DFT results

formula; case; theory; remark; effective coordination number in cation layer 7 (counted from the polarization's positive face); effective coordination number in cation layer 8 (counted from the polarization's positive face)
slab model of the orthorhombic Pca21 Hf0.5Zr0.5O2 (011) surface (free-standing, 8 cation layers); polar axis c, Hf and Zr in alternate planes, 1×2 cell, with 3 × (OH⁻ added on the positive face and H⁺ added on the negative face) per 75 Å² cell; r2SCAN+rVV10; "not checked against measurements; it may have no barrier to the lower form; only metastable"; 6.6; 5.1